Simulation summary

According to DFT-HSE06, tetragonal SnMg3S4 (P4/mmm) (sheared by +1.8% between the [100] and [001] axes) has a lowest optical-branch frequency at the BZ center (negative for an imaginary mode) of 68.12 cm-1.
At the PET-OMAD-S+D3(BJ) (machine-learned potential) level, monoclinic SnBrI3 (P21) (at 3 GPa) shows a lowest optical-branch frequency at the BZ center (negative for an imaginary mode) of 17.59 cm-1.
At the r²SCAN+D3(BJ) level, rhombohedral CdSiS3 (R-3) (keeping the ZnSiS3 lattice) shows a lowest optical-branch frequency at the BZ center (negative for an imaginary mode) of 67.21 cm-1.
At the DFT-HSE06 level, tetragonal AlInCu2Se4 (I-4) (biaxial ε∥ = -0.75%, (001) plane) shows a lowest optical-branch frequency at the BZ center (negative for an imaginary mode) of 59.74 cm-1.